First-principles data

compound  case  functional  energy of mixing from Sn2NBr and Ge2NBr as such sheets [meV/atom]
SnGeNBr  two-dimensional structure  GGA-PBE  5.649